DFT results

Ta2AsP(11-20) (space group P-6m2, no. 187), 5.0 Å slab by r2SCAN+SOC -> work function 4.49 eV